pristine W(110), reaction Hf(NEtMe)4 → C12H31HfN4* + H* (by C-H scission; Hf(NEtMe)4 = tetrakis(ethylmethylamido)hafnium) at a full inhibitor layer of butanethiol (bound by BuSH → C4H9* + S* + ½ H2; 2.7 per nm²), less one molecule per cell,, at a gas pressure of 10 Pa, in a 1.48 nm² simulation cell by transition-state theory on rev-vdW-DF2//r²SCAN+rVV10 (remark: not checked against measurements; a product has no bond to the surface, and might desorb; with estimated vibrations) => log10 kr (reverse reaction, kr in s⁻¹) at 250 °C 11.5
In2O3 bulk (Ia-3), etch reaction 1/2 In2O3(s) + 3 HCl(g) + NH3(g) → InCl3(NH3)(g) + 1.5 H2O(g) by rev-vdW-DF2//r²SCAN+rVV10 (remark: only r2SCAN+rVV10 has a lab check's verdict; the last uptake includes an O atom's return to its site) => ΔE_rxn per atom removed (overall reaction) -1.54 eV
amorphous Si3N4 with 4.3 NH2 and 4.3 NH per nm², reaction N-H* + HfCl4 → N-HfCl3* + HCl at a full inhibitor layer of pivalic acid (bound by tBuCOOH + NH2* → C5H9O2* + NH3; 3.4 per nm²), 1.16 nm² cell by optB88-vdW//r²SCAN+rVV10 (remark: not checked against measurements; from a constrained structure, not a true saddle; its edge-sharing tetrahedra may be unusually reactive; one patch of a glass that a learned potential made; the slab has a lower form) => TS energy relative to separated reactants 3.30 eV, energy barrier with respect to the adsorbed state 3.81 eV, ΔETS = ETS(with inhibitor) − ETS(without inhibitor), best site on each surface 4.53 eV
a-Al2O3 slab with 7.2 surface OH per nm², H2 adsorbed on a full inhibitor layer of acetylacetone (enol) (bound by Hacac + OH* → C5H7O2* + H2O; 3.6 per nm²), at a gas pressure of 10 Pa, in a 1.11 nm² simulation cell by transition-state theory on ωB97M-V//r²SCAN+rVV10 (remark: r2SCAN+rVV10 missed its lab check on layers' densities and losses; one patch of a glass that a learned potential made; the slab has a lower form) => log10 of the equilibrium fractional coverage of the molecular (non-dissociated) precursor state at 250 °C, ignoring its reactions -7.7
gas-phase silylation reaction MoO2F2 + Si2H6 → MoO2(SiH3)F + SiH3F by CCSD(T)//ωB97X-D3(BJ) (remark: not checked against measurements; a species has a lower, rearranged form) => enthalpy change of the reaction at 298 K -26.1 kJ mol⁻¹
SiClI3(ads) → SiI3(ads) + Cl(ads) on Si-terminated PtSi(011) (axes b < a < c) by r²SCAN+rVV10//rev-vdW-DF2 (remark: the same calculation in rev-vdW-DF2 missed its lab check; the path may rise further; it probably has a faster way to split; only an estimate, as no saddle converged) => transition-state energy referenced to the vapour-phase reactant -0.72 eV
molybdenite (MoS2) (P63/mmc, no. 194), C-N pair (C_S–N_S), 2H polytype, at the measured lattice, charge -1, atom: Mo with 1 C at 2.02 Å, 1 N at 2.04 Å and 4 S at 2.38 to 2.39 Å, 2.0 Å from the defect by HSE06 ΔSCF on r²SCAN geometries (remark: such values missed their lab check, which had only other elements) => ΔEB(Mo 3d) relative to the perfect crystal -0.57 eV
sphalerite-structure Al0.67Sc0.33N:(Ca,Si) with 4.17 at.% Ca and 4.17 at.% Si relative to all cations, zero pressure, one Al28Sc16Si2Ca2N48 SQS by r²SCAN+rVV10 => ECN of Si 4.0, mean Si bond length 1.787 angstrom, ECN of N 3.7, mean N bond length 1.949 angstrom
2H-WS2, vanadium replacing W, chemical potentials referenced to the elemental phases by rev-vdW-DF2 with HSE06 band edges (remark: not checked against measurements) => ΔHf (EF = E_VBM + Eg/2) -0.79 eV, most stable charge state with the Fermi level at midgap -1 e
low-density amorphous InGaZnO4 (4.75 g/cm³), In atom (bonded to 4 O; 3.19 Å from the defect) at an O vacancy (charge 0; the missing O was bonded to 1 In and 1 Ga; nearest metals In at 1.6 Å, Ga at 1.6 Å, In at 3.2 Å, Zn at 3.6 Å and Ga at 3.8 Å) by LAK on r²SCAN geometries (remark: such values missed their lab check, which had only other elements; a learned potential made the glass; the sign means little, as η is near 1) => ¹¹⁵In quadrupole coupling C_Q (eQV_zz/h) -195 MHz
clean InN(10-10) surface, neutral C atom on N's site, 1.61 nm² surface cell by r²SCAN+rVV10 => average carbon–host bond length in the first atomic layer of the surface 2.14 angstrom, average carbon–host bond length (carbon in the second atomic layer) 2.16 angstrom, average C–host bond length for C in the third atomic layer 2.20 angstrom, mean length of the C atom's bonds to the host (in the fourth atomic layer) 2.17 Å, mean bond length ⟨d(C–host)⟩ for C at a site in the 6th atomic layer 2.18 angstrom
amorphous In-Ga-Zn oxide (In:Ga:Zn = 5:1:6), O atom (bonded to 1 In and 3 Zn; 3.73 Å from the defect) at interstitial H (charge -1; as a hydroxyl; nearest metals Zn at 2.4 Å, Ga at 2.5 Å, Zn at 2.6 Å, In at 2.8 Å and In at 3.0 Å) by r2SCAN (remark: such values missed their lab check; a learned potential made the glass; it may ionize in a larger cell; metals trap two of the electrons, and in HSE06 such forms are almost never as stable as charge +1; the sign means little, as η is near 1) => nuclear quadrupole coupling constant C_Q of ¹⁷O -2.60 MHz, electric field gradient asymmetry parameter 0.90
4H-SiC (P63mc) with P on 0.781% of the Si sites (3.8×10²⁰ cm⁻³), periodic array of neutral dopants, site beside 4 C (quasi-cubic), at the undoped r2SCAN lattice, site symmetry 3m, no spin-orbit coupling by r2SCAN (remark: not checked against measurements; another form is close in energy, and other methods may prefer it) => height of the Fermi level above the conduction band bottom for rigid-band doping of the pure crystal to the same free-electron density 0.212 eV, rigid-band DOS at EF of the host at the same n-type carrier concentration 4e+21 per eV per cm³
the gas-phase dissociative ionization e⁻ + IrI(CO)2 → Ir(CO)2⁺ + I + 2 e⁻ by ωB97M-V//ωB97X-D3(BJ) (remark: not checked against measurements; a ground state's spin is unsure) => reaction threshold energy from thermochemistry at 0 K 11.04 eV
SbCl3(OH)2²⁻ ion in water solution, distorted square-pyramidal environment, total spin 0 by ωB97M-V/SMD//B3LYP-D4 with no outer waters => net atomic charge of antimony from intrinsic atomic orbitals 1.40 e, average Cl ligand charge (IAO) -0.74 e, mean IAO fragment charge per hydroxido ligand -0.58 e, most positive H atomic charge (IAO) 0.380 e
dissociation of SiClOC(CH3)(CHC(CH3)(O))* into acac* and SiCl* on Si-terminated CoSi2(111), acac: acetylacetonate by rev-vdW-DF2 (remark: not checked against measurements) => ΔE_rxn (species adsorbed separately) 0.48 eV
reaction MoH2Cp2(g) + 10 H2O2(g) → Mo(s) + 10 CO2(g) + 16 H2(g) by ωB97M(2) with measured sublimation enthalpies (remark: the same calculation in ωB97M-V missed its lab check) => reaction enthalpy ΔH at T = 298 K -29.44 eV
OH⁻ pathway for Si–O cleavage of the SiO_xN_y model cluster SiF3-OSi(NH2)3 in water, microsolvated by 3 extra waters, 1 mol/L etchant, associative route by ωB97M-V/SMD//B3LYP-D4 (remark: this method missed its lab check; no saddle was found, so a constrained structure stands in for it) => Gibbs energy of activation Δ‡G for TS1 measured from the isolated reactants (formation of the Si-O bond, 25 °C) 39.1 kJ mol⁻¹
Se/h-BN (one atom on a free-standing monolayer with a single B vacancy), translocation transition state by r²SCAN+rVV10 => harmonic wavenumber ν̃ of the highest-frequency guest mode (rigid membrane) 363 1/cm, harmonic vib. freq. of the guest (2nd highest, frozen host) 326 1/cm, harmonic wavenumber of the guest with the sheet held still (3rd highest mode, negative if imaginary) -314 cm-1
AlSb (F-43m, no. 216), substitutional Mn on the Al site at the (111) intrinsic stacking fault, charge state -1 by r2SCAN (remark: not checked against measurements) => dopant segregation energy at the site closest to the fault plane, taken from the side of the polar fault with the lower dopant energy, negative values meaning segregation is favored -0.011 eV, minimum segregation energy over sites near the planar fault, for the side of the polar fault on which the defect has the lower energy, negative if bound to the fault -0.014 eV
dissociative electron attachment to gas-phase WF5(SH) producing WF5⁻ and SH by B2GP-PLYP-D3(BJ)//ωB97X-D3(BJ) (remark: not checked against measurements) => reaction threshold energy from thermochemistry at 0 K 0.17 eV
the gas-phase dissociative ionization e⁻ + GaHEt2 → GaEt2 + H⁺ + 2 e⁻ by ωB97M-V//ωB97X-D3(BJ) (remark: not checked against measurements) => reaction threshold energy from thermochemistry at 0 K 16.85 eV
HfO2/SiO2 on Si(001), O atom (bonded to 1 Si at 1.61 Å and 1 Hf at 1.89 Å with an angle of 133°; 1.8 Å into the amorphous HfO2 from the SiO2/HfO2 interface nearest the channel's lower face) in a stack by HSE06 (remark: one small model of the interface) => IAO atomic charge of oxygen in the electronic ground state -0.80 e
SiOCH model surface of methylated a-SiO2 (2.8 Si-CH3/nm², 1.4 OH/nm²), reaction C3H9Si* + H2O → C3H10OSi + H* at a full inhibitor layer of (dimethylamino)trimethylsilane (bound by SiMe3(NMe2) + H* → SiC3H9* + C2H7N; 0.7 per nm²), at a gas pressure of 10 Pa, in a 1.45 nm² simulation cell by transition-state theory on r²SCAN+rVV10 (remark: this method missed its lab check on layers' densities and losses; one patch of a glass that a learned potential made; the slab may have a lower form) => 250 °C desorption rate constant of the gaseous product, as log10(k/s⁻¹) 10.0, log10 of the reactive sticking probability at 250 °C -15.9